crystal & space group & case & theory & volume [Å³/atom] \\
\hline
GaAlN₂ & P3m1 & -1.6% biaxial strain in the (0001) plane & r²SCAN & 10.8 \\
ZrSSe & P3m1 & - & vdW-DF-cx & 23.3 \\
thallium phosphide & Pm3̄m & - & PBEsol+SOC & 21.1 \\
SnGeO₄ & P4̄2₁m & - & MACE-MPA-0 (machine-learned potential) & 11.1 \\